First-principles data

PBEsol+D3(BJ) run on ordered ZnS0.5Se0.5 (Ima2, #46) finished: relative energy vs. R3m ordering = -1.550 meV per atom
r²SCAN+D3(BJ) run on Al2 N1 P1 (P-4m2, #115), 67% unlike-species pairs, Pm ordering finished: relative energy vs. R3m ordering = -68.67 meV per atom
PBEsol run on CuAu-I Ga0.5Al0.5As finished: relative energy vs. R3m ordering = 0.805 meV per atom